formula  symmetry  theory  remark  formation energy per atom [eV/atom]
TiW2TaSi4  Pmm2  r2SCAN  doubtful: it includes the strain energy of another functional's geometry  -0.18